formula, system, functional, remark, quadrupole coupling C_Q of ¹⁷O [MHz], field-gradient asymmetry η
amorphous In-Ga-Zn oxide (In:Ga:Zn = 2:3:1), "O atom (bonded to 3 Ga; 2.73 Å from the defect) at an O vacancy (charge +2; the missing O was bonded to 1 In and 2 Ga; nearest metals Ga at 2.0 Å, In at 2.0 Å, Ga at 3.0 Å, Ga at 3.1 Å and Ga at 3.5 Å)", r2SCAN, "such values missed their lab check; a learned potential made the glass; the sign means little, as η is near 1", 2.72, 0.96